Formula & Symmetry & System & Theory & Result \\
\hline
BiSbTe3 & No. 160 & - & HSE06 & theoretical smallest direct band-gap energy E_g,dir 0.64 eV \\
Th2PtAs2 & P63/mmc & (10-10) surface & r2SCAN+rVV10 & electron work function 3.7 eV \\
tetradymite-type Sb2Te2Se & - & - & rev-vdW-DF2 & E_f -0.2 eV per atom \\
Pr5GeSi2 & I4/mcm & - & r2SCAN & E_f -0.7 eV per atom \\